When a substitutional fluorine impurity at the selenium site (F_Se) in orthorhombic Sb2Se3 [Pnma] (at the 4c position, 3 × Sb at ⟨d⟩ = 2.87 Å) is calculated with r2SCAN+rVV10, the Bader charge on F for defect charge state q = +1 is -0.77 e and the Bader charge on F for defect charge state q = -1 is -0.78 e.
When the gold–germanium complex (Au_Si–Ge_Si) in diamond cubic Si (spin-3/2 defect with charge 0 in a roughly C_3v configuration) is calculated with DD-PBE0 on HSE06 geometries (remark: the ground state is unsure), the net spin magnetization summed over all Au sites is 0.50 electrons, the net spin magnetization summed over all Ge sites is 0.28 electrons and the net spin magnetization summed over all Si sites is 2.23 electrons.
When an O atom (bonded to 1 Ga and 2 Zn; 3.88 Å from the defect) at interstitial H (charge +1; as a hydroxyl; nearest metals Zn at 2.3 Å, Zn at 2.3 Å, Zn at 2.5 Å, Zn at 2.6 Å and Zn at 2.6 Å) in a-Ga-Zn-O (cation ratio Ga:Zn = 1:5) is calculated with r²SCAN (remark: not checked against measurements; a learned potential made the glass; without the cell's charged background, about 0.2 eV higher per unit of positive charge; with the core hole its sign may differ), the initial-state contribution to the O 1s binding energy shift from the average over O atoms in the defect-free film is -0.17 eV and the O 1s binding energy shift in the initial-state approximation, relative to the same atom without the defect is 0.16 eV.
We ran HSE on a substitutional silver atom (Ag_C) in diamond (C) (charge +1, spin 1, about C3v symmetry, nucleus: C with 4 C at 1.53 to 1.55 Å, 2.29 Å from the atom with the most spin, mean of 3 alike) and found that its ¹³C Fermi contact term a is 12.4 MHz, its b(¹³C) (where A∥ = a + 2b) is 1.87 MHz, its net spin within the atom's Voronoi cell is 0.028 electrons, its integrated s spin density inside the atomic PAW sphere is 0.004 electrons and its p-orbital spin population in the atom's PAW sphere is 0.017 electrons.
When a GeI2 bilayer in antiparallel orientation, upper layer shifted by 1/6 of the long diagonal of the cell from the AbC CbA stacking (sites lettered from the bottom, anions in capitals, AbC AcB is at 1/3) is calculated with r2SCAN+rVV10 (remark: not checked against measurements), the energy referenced to the AbC AcB stacking order is 46.02 meV per unit cell, the van der Waals gap (distance between facing atomic planes) is 3.848 Å and the potential step (top vacuum minus bottom vacuum) is 1.9 mV.
When gaseous AlCl2(OH2) (name: aquadichloroaluminium) is calculated with binary-encounter-Bethe (BEB) theory on Hartree-Fock orbitals with an ωB97M-V threshold (remark: this method missed its lab check), the maximum total ionisation cross section by electron impact is 11.5 Å².
When non-attaching electron-impact ion-pair formation WOCl4(thf) → WOCl4⁻ + THF⁺ in the gas phase (thf: tetrahydrofuran) is calculated with B2GP-PLYP-D3(BJ)//ωB97X-D3(BJ) (remark: not checked against measurements), the thermochemical reaction threshold ΔE(0 K) is 6.83 eV.
We ran GGA-PBEsol on the band of the Si-H stretch of SiH bonded to two Ge and Si (one mode per cell) at the reacting site after the step SiH3CH3(g) → SiH2CH3* + H* (at the two atoms of one dimer (bare Si and bare Si)) on clean Si0.25Ge0.75(001)-2×1 (2.5 nm² cell) (remark: not checked against measurements; the product may have lower forms) and found that its IR intensity per cell from the dynamic dipole normal to the surface is 11 km/mol.
When a surface Ga atom (bonded to 5 O, and to O of the adsorbate; 1.7 Å below the adsorbate-free surface's top heavy atom) beside the adsorbed product of the step O-H* + AlMe2(OiPr) → O-AlMe(OiPr)* + CH4 on hydroxylated β-Ga2O3(010), with 5.8 terminal OH and 5.8 bridging OH per nm² (coverage 0.73 per nm²) is calculated with HSE06 ΔSCF on r2SCAN+rVV10 geometries (remark: its lab check passed, but had no case like this; the product may have lower forms), the Ga 2p3/2 binding energy shift relative to the substrate peak is 0.04 eV.
We ran r2SCAN+rVV10 on r2SCAN geometries on cleavage fracture along a (10-10) sheet of H_i defects in GaN [P63mc] (wurtzite, 12.09 H atoms/nm² (2 per primitive surface cell), charge-neutral supercell, cleaved across an interlayer spacing of 1.84 Å, both faces terminated by Ga and N) (remark: not checked against measurements; the guests shear the closed cell, which makes the changes in the works too low; the guests' form in the crystal is probably only metastable) and found that its maximum traction under rigid separation (estimated at the r2SCAN peak-traction opening) is 11.7 GPa and its relative change in maximum cleavage stress with respect to the pristine crystal, estimated at the separation where the r²SCAN traction peaks is -69.6 %.
When a Cl atom (bonded to Cl) of intact adsorbed Cl2 on bare monoclinic HfO2(-111) (coverage 0.76 per nm²) is calculated with r2SCAN on r2SCAN+rVV10 geometries (remark: at best metastable, as a reacted form is lower; less sure, as electrons probably drifted into a level that the hole pulls down), the net Bader charge of the core-ionized chlorine atom, core-hole charge included is 0.30 e and the ΔN_Bader of the adsorbate (core-hole state minus ground state, overestimates charge transfer) is 0.57.
When an In atom (with a share of the trapped electrons; neighbours O at 2.07, 2.19, 2.24 and 2.32 Å; nearest metal Ga at 2.61 Å; 3.93 Å from the defect) at interstitial H (charge -1; as a hydroxyl; nearest metals Ga at 2.3 Å, Ga at 2.4 Å, Ga at 2.6 Å, Ga at 2.7 Å and Ga at 2.8 Å) in amorphous indium gallium zinc oxide with an atomic ratio of In:Ga:Zn = 1:4:1 is calculated with r²SCAN (remark: a learned potential made the glass; metals trap two of the electrons, and in HSE06 such forms are almost never as stable as charge +1; includes a lasting rearrangement of the glass), the ns(defect) − ns(no defect) within the same atom's sphere is 0.08.